We ran DFT (PBE) on neutral interstitial Si (Si_{i}) in orthorhombic BaSi2 (24-atom cell, Ba-rich) and found that its energy of formation is 2.25 eV. When trigonal KLiNb2Se4 (11-20) in P-3m1 (8.8 Å film) is calculated with PET-OMat-S (machine-learned potential), the surface energy is 0.82 J m-2. When monoclinic Ge3Si3N8 in Pm is calculated with DFT (PBEsol), the cell parameter a is 7.815 Å, the b-axis lattice constant is 2.995 Å and the c is 7.846 Å. We ran DFT (PBE) on the (100) surface of PdNiGeSi in Pmn21 (6.8 Å film) and found that its electron work function is 4.54 eV.